Compound & Symmetry & Functional & Remark & Result \\
\hline
tetragonal cesium iron fluoride (CsFeF$_4$) & P4/nmm & r2SCAN+U & - & highest magnetic moment on any atom 4.02 μ_B; magnetisation μ$_{0M}$ 0.00 T; ferromagnetic stabilization energy relative to the lowest competing magnetic order -94 meV per magnetic atom \\
tetragonal CeTeCl & P4/nmm & r2SCAN+rVV10 & the magnetic order is undecided & highest magnetic moment on any atom 1.01 μ_B; magnetisation μ$_{0M}$ 0.00 T; ferromagnetic stabilization energy relative to the lowest competing magnetic order 0.0 meV per magnetic atom \\
Lu12Ni5Pd2 & Imm2 & DFT-r2SCAN & - & highest magnetic moment on any atom 0.11 μ_B; magnetisation μ$_{0M}$ 0.10 T; magnitude of the spin polarization at the Fermi level 3 %; ferromagnetic stabilization energy relative to the lowest competing magnetic order 8 meV per magnetic atom \\
monoclinic cobalt gallium oxide (Co$_2$Ga$_2$O$_5$) & C2/m & r2SCAN+U & - & highest magnetic moment on any atom 2.57 μ_B; magnetisation μ$_{0M}$ 0.00 T; ferromagnetic stabilization energy relative to the lowest competing magnetic order -52 meV per magnetic atom \\
Rb2CoCl5 & P4/mmm & r2SCAN+U+rVV10 & - & highest magnetic moment on any atom 2.11 μ_B; magnetisation μ$_{0M}$ 0.00 T; ferromagnetic stabilization energy relative to the lowest competing magnetic order -46 meV per magnetic atom \\
tetragonal magnesium manganese palladium antimonide (MgMn$_2$Pd$_4$Sb) & P4/mmm & DFT-r2SCAN & - & highest magnetic moment on any atom 4.28 μ_B; magnetisation μ$_{0M}$ 0.00 T; magnitude of the spin polarization at the Fermi level 0.0 %; ferromagnetic stabilization energy relative to the lowest competing magnetic order -14 meV per magnetic atom \\
VRuPd2 & P4/mmm & DFT-r2SCAN & - & highest magnetic moment on any atom 0.96 μ_B; magnetisation μ$_{0M}$ 0.00 T; magnitude of the spin polarization at the Fermi level 0.0 % \\
tetragonal potassium manganese telluride (K$_2$MnTe$_2$) & I$\bar{4}$2d & r2SCAN+rVV10 & - & highest magnetic moment on any atom 4.33 μ_B; magnetisation μ$_{0M}$ 0.00 T; ferromagnetic stabilization energy relative to the lowest competing magnetic order -63 meV per magnetic atom \\